DFT results

compound & system & method & remark & result \\
\hline
elementary step *HCOOH → *HCOO + *H on Rh(111) in the presence of 1.9 adsorbed MeCp per nm² & 1.57 nm² cell & RPBE//rev-vdW-DF2 & any barrier to entering the layer is left out & TS energy vs. gas-phase reactant 0.44 eV \\
SiH$_4$* → SiH$_3$* + H* on Si-terminated PtSi(011) (b < a < c) with 15.8 Si nm⁻² preadsorbed & 1.58 nm² cell & RPBE//rev-vdW-DF2 & the search may have missed a lower arrangement of the layer & TS energy vs. gas-phase reactant 0.75 eV; ΔE$_{TS}$ relative to the clean surface (gas-phase reference for both) 0.09 eV \\
the reaction CH3CH2OH* → CH2CH2OH* + H* on Ru(0001) precovered with 1.3 dmpd per nm² & 1.59 nm² cell, dmpd: 2,4-dimethylpentadienyl & RPBE//rev-vdW-DF2 & any barrier to entering the layer is left out & TS energy vs. gas-phase reactant 1.11 eV \\
elementary step HCHO* → HCO* + H* on EtCp-covered Mo(110) (2.3 EtCp nm⁻²) & 1.75 nm² cell & rev-vdW-DF2 & this method missed its lab check on clean surfaces' barriers; any barrier to entering the layer is left out & TS energy vs. gas-phase reactant -1.67 eV \\
surface step Ti(C$_6$H$_6$)$_2$* → Ti(C$_6$H$_6$)* + C$_6$H$_6$* on Si-terminated C54-TiSi$_2$(111) with a preadsorbed Cl coverage of 8.8 nm⁻² & 1.82 nm² cell & rev-vdW-DF2 & this method missed its lab check on clean surfaces' barriers; the layer has a lower arrangement that the search missed; the barrier may be far too high, as the path may not begin at the reactant's lowest pose; the surface itself rearranges; the layer rearranges into a higher form than its reference, and a lower one may exist; may include a further rebuilding of the surface; any barrier to entering the layer is left out; DFT didn't follow the whole path & TS energy vs. gas-phase reactant -0.89 eV \\
reaction Ir(EtCp)(chd)* → Ir(cyclo[CH2CHCHCHCHCH])(EtCp)* + H* on Ir(111) precovered with 1.2 (EtCp) per nm² & 1.61 nm² cell, chd: 1,3-cyclohexadiene & rev-vdW-DF2 & this method missed its lab check on clean surfaces' barriers; any barrier to entering the layer is left out & TS energy vs. gas-phase reactant -0.32 eV \\
SiH$_3$N(CH$_3$)$_2$* → SiH$_2$N(CH$_3$)$_2$* + H* on Ni/Si-terminated NiSi(111) with 3.5 preadsorbed N(CH$_3$)$_2$ per nm² & 1.16 nm² cell & rev-vdW-DF2 & this method missed its lab check on clean surfaces' barriers; the barrier may be far too high, as the path may not begin at the reactant's lowest pose; getting through the layer probably has a higher barrier & TS energy vs. gas-phase reactant 0.10 eV \\
splitting of surface-bound SiH$_2$Cl$_2$ into adsorbed SiH$_2$Cl and one chlorine adatom on the silicon-terminated (10-12) face of NbSi$_2$ precovered with 16.9 niobium atoms per square nanometer & 1.53 nm² cell & rev-vdW-DF2 & this method missed its lab check on clean surfaces' barriers; the layer has a lower arrangement that the search missed; the surface itself rearranges; the layer is metastable; further bonds break past the saddle & TS energy vs. gas-phase reactant -3.16 eV \\